Calculated properties

Task: estimate the DFT-HSE06 result for Ge on Si's site next to interstitial Si in diamond cubic Si (Fd-3m) (charge +1, spin 1/2, about Cs symmetry, nucleus: Ge with 4 Si at 2.39 to 2.43 Å, part of the defect, 3.09 Å from the atom with the most spin) (remark: this charge is never the stable one; the isotropic part lacks core polarization).
Answer: a<sub>iso</sub>(⁷³Ge) -9.57 MHz and anisotropic ⁷³Ge hyperfine coupling constant b (A∥ = a + 2b) -0.61 MHz

Task: estimate the PBEsol on HSE06 geometries result for B on Ge's site next to a vacancy of Si in zinc-blende SiGe (F-43m) (an ordered alloy, charge 0, spin 1/2, about Cs symmetry, nucleus: Ge with 3 Si at 2.39 to 2.40 Å, with the most spin) (remark: the isotropic part lacks core polarization).
Answer: a<sub>iso</sub>(⁷³Ge) -110 MHz and anisotropic ⁷³Ge hyperfine coupling constant b (A∥ = a + 2b) -13.8 MHz

Task: estimate the DFT-HSE06 result for the V<sub>Ge</sub>–F<sub>i</sub> complex in germanium (at the measured lattice, charge -2, spin 1/2, about C1 symmetry, nucleus: Ge with 4 Ge at 2.46 to 2.52 Å, 2.52 Å from the atom with the most spin) (remark: probably depends on the cell's size; sensitive to the k-mesh; rough, as it's sensitive to the k-mesh; the isotropic part lacks core polarization).
Answer: a<sub>iso</sub>(⁷³Ge) -22.3 MHz and anisotropic ⁷³Ge hyperfine coupling constant b (A∥ = a + 2b) -2.75 MHz

Q: What does r2SCAN on HSE06 geometries give for the Ge<sub>Ga</sub>–V<sub>Ga</sub> complex in gallium mononitride (charge -1, spin 1/2, about Cs symmetry, nucleus: Ge with 4 N at 1.79 to 1.91 Å, part of the defect, 5.12 Å from the atom with the most spin) (remark: the isotropic part lacks core polarization)?
A: The a<sub>iso</sub>(⁷³Ge) is 0.14 MHz and the anisotropic ⁷³Ge hyperfine coupling constant b (A∥ = a + 2b) is -0.04 MHz.

Q: What does DFT-HSE06 give for Ge on Ga's site next to a vacancy of Ga in β-Ga2O3 (C2/m) (charge 0, spin 1, on the Ga site with 4 O at a mean 1.84 Å and the Ga site with 4 O at a mean 1.84 Å, about C2h symmetry, nucleus: Ge with 6 O at 1.90 to 1.93 Å, part of the defect, 3.72 Å from the atom with the most spin) (remark: the isotropic part lacks core polarization)?
A: The a<sub>iso</sub>(⁷³Ge) is 0.28 MHz and the anisotropic ⁷³Ge hyperfine coupling constant b (A∥ = a + 2b) is -0.06 MHz.

Task: estimate the r2SCAN on HSE06 geometries result for a vacancy of O next to a vacancy of O in α-quartz GeO2 (P3121) (charge -1, spin 1/2, about C2 symmetry, nucleus: Ge with 2 O at 1.83 Å, with the most spin) (remark: the isotropic part lacks core polarization).
Answer: a<sub>iso</sub>(⁷³Ge) -463 MHz and anisotropic ⁷³Ge hyperfine coupling constant b (A∥ = a + 2b) -8.74 MHz

Q: What does DD-PBE0 on HSE06 geometries give for the Ge<sub>Si</sub>–V<sub>N</sub> complex in beta-trisilicon tetranitride (charge -2, spin 1/2, on the N site with 3 Si at a mean 1.74 Å, about Cs symmetry, nucleus: Ge with 3 N at 2.01 to 2.15 Å and 2 Si at 2.43 Å, part of the defect and with the most spin) (remark: the isotropic part lacks core polarization)?
A: The a<sub>iso</sub>(⁷³Ge) is -528 MHz and the anisotropic ⁷³Ge hyperfine coupling constant b (A∥ = a + 2b) is -10.4 MHz.

Task: estimate the DD-PBE0 on HSE06 geometries result for the Ge<sub>Si</sub>–V<sub>O</sub> complex in alpha-quartz silicon(IV) oxide (charge +1, spin 1/2, about C1 symmetry, nucleus: Ge with 3 O at 1.75 Å, part of the defect and with the most spin) (remark: this charge is never the stable one; the isotropic part lacks core polarization).
Answer: a<sub>iso</sub>(⁷³Ge) -672 MHz and anisotropic ⁷³Ge hyperfine coupling constant b (A∥ = a + 2b) -24.2 MHz

Q: What does DFT-HSE06 give for the Ge<sub>Al</sub>–V<sub>O</sub> complex in corundum (aluminum(III) oxide) (charge 0, spin 1/2, about C1 symmetry, nucleus: Ge with 3 O at 1.95 to 2.20 Å, part of the defect and with the most spin) (remark: the isotropic part lacks core polarization)?
A: The a<sub>iso</sub>(⁷³Ge) is -832 MHz and the anisotropic ⁷³Ge hyperfine coupling constant b (A∥ = a + 2b) is -5.28 MHz.